First-principles data

LAK run on KTlAu2I4 [I222], biaxially strained by -3.6% in the (010) plane (remark: doubtful) finished: CBM effective mass = 0.68 m_e